| crystal | case | method | remark | Ga 1s binding energy shift in the initial-state approximation, relative to the Ga mean in the pristine film [eV] | Ga 1s binding energy shift in the initial-state approximation, relative to the same atom without the defect [eV] |
|---|---|---|---|---|---|
| amorphous InGaZnO4 of low density (5.24 g/cm³) | Ga atom (bonded to 4 O; 3.01 Å from the defect) at an O vacancy holding one H (charge +1; as H on metal; the missing O was bonded to 1 Ga and 2 Zn; nearest metals Ga at 1.9 Å, Zn at 2.1 Å, Zn at 2.2 Å, Zn at 3.0 Å and Ga at 3.0 Å) | r2SCAN | not checked against measurements; a learned potential made the glass; includes a lasting rearrangement of the glass; without the cell's charged background, about 0.2 eV higher per unit of positive charge; with the core hole its sign may differ | 0.02 | 0.23 |